Simulation summary

organosilicate glass (SiCOH) with one methyl group to three Si (modelled as Si30C10O55H30), one CO molecule, at one cell's bottleneck, in a ring of 11 Si and 11 O atoms, centred 1.73 Å from the nearest atom of the undisturbed glass, closest contact O to H 2.29 Å
functional: r2SCAN+rVV10
remark: not checked against measurements; the glass is a bond-switching model
activation energy for permeation, from the gas phase to the top of the easiest path through the glass: 0.51 eV
diffusion barrier (highest point on the lowest-barrier path through the glass, relative to the lowest-energy site): 0.79 eV
ZPE-corrected minus uncorrected permeation barrier: 0.04 eV

amorphous SiO2, one Ar atom, at one cell's bottleneck, in a ring of 7 Si and 7 O atoms, centred 2.2 Å from the nearest atom of the undisturbed glass, closest contact Ar to O 2.57 Å
functional: PBE0-D3(BJ) on r2SCAN+rVV10 geometries
remark: not checked against measurements; a learned potential made the glass
activation energy for permeation, from the gas phase to the top of the easiest path through the glass: 1.23 eV
diffusion barrier (highest point on the lowest-barrier path through the glass, relative to the lowest-energy site): 1.39 eV

porous organosilicate glass (SiCOH) with two methyl groups to three Si (modelled as Si27C18O45H54), one Xe atom, at one cell's bottleneck, centred 2.39 Å from the nearest atom of the undisturbed glass, closest contact Xe to H 3.01 Å
functional: PBE0-D3(BJ) on r2SCAN+rVV10 geometries
remark: not checked against measurements; the glass is a bond-switching model; the gas only turns or shifts at the saddle; one of the path's saddles is unconfirmed, so the barrier may be too low; the top is approximate, as no saddle converged
activation energy for permeation, from the gas phase to the top of the easiest path through the glass: -0.08 eV
diffusion barrier (highest point on the lowest-barrier path through the glass, relative to the lowest-energy site): 0.22 eV

organosilicate glass (SiCOH) with CH3/Si = 1 (Si22C22O33H66 model), one Ar atom, bottleneck geometry for a single cell: centre to nearest atom of the empty glass 2.17 Å, shortest guest–glass separation Ar···H 2.64 Å
functional: rev-vdW-DF2 on r2SCAN+rVV10 geometries
remark: not checked against measurements; the glass is a bond-switching model
activation energy for permeation, from the gas phase to the top of the easiest path through the glass: 0.34 eV
diffusion barrier (highest point on the lowest-barrier path through the glass, relative to the lowest-energy site): 0.52 eV

non-crystalline Si4O5N2, one NH3 molecule, bottleneck geometry for a single cell: centre to nearest atom of the empty glass 2.31 Å, shortest guest–glass separation H···O 1.96 Å
functional: PBE0-D3(BJ) on r2SCAN+rVV10 geometries
remark: not checked against measurements; a learned potential made the glass; one of the path's saddles is unconfirmed, so the barrier may be too low
activation energy for permeation, from the gas phase to the top of the easiest path through the glass: 0.30 eV
diffusion barrier (highest point on the lowest-barrier path through the glass, relative to the lowest-energy site): 1.54 eV

amorphous SiC:H dielectric whose H atomic fraction is 42% (represented by Si40C44H60), one He atom, bottleneck in one glass cell, ring composition 12 Si + 12 C, center-to-nearest-atom distance 1.6 Å in the unperturbed host, shortest contact r(He···H) = 1.82 Å
functional: rev-vdW-DF2 on r2SCAN+rVV10 geometries
remark: not checked against measurements; the glass is a bond-switching model
activation energy for permeation, from the gas phase to the top of the easiest path through the glass: 0.67 eV
diffusion barrier (highest point on the lowest-barrier path through the glass, relative to the lowest-energy site): 0.64 eV

OSG (SiCOH) with a Si-CH2-Si to Si-O-Si ratio of 1:3 (Si32C16O48H32 cell), one Xe atom, at the diffusion bottleneck of one supercell, ring containing 10 Si, 3 C and 7 O, centred 1.27 Å from the nearest atom of the undistorted network, closest approach Xe···H 2.57 Å
functional: r2SCAN on r2SCAN+rVV10 geometries
remark: not checked against measurements; the glass is a bond-switching model
activation energy for permeation, from the gas phase to the top of the easiest path through the glass: 2.30 eV
diffusion barrier (highest point on the lowest-barrier path through the glass, relative to the lowest-energy site): 2.40 eV

H-free amorphous silicon oxycarbide with 9 at.% C (Si42C10O64 model), one Cl2 molecule, diffusion bottleneck of a single cell, in an Si9O9 ring, centered 2.43 Å from the closest atom of the guest-free glass, closest contact d(Cl–O) = 2.63 Å
functional: PBE0-D3(BJ) on r2SCAN+rVV10 geometries
remark: not checked against measurements; the glass is a bond-switching model; for the intact gas, which may also react with the glass
activation energy for permeation, from the gas phase to the top of the easiest path through the glass: 0.61 eV
diffusion barrier (highest point on the lowest-barrier path through the glass, relative to the lowest-energy site): 1.19 eV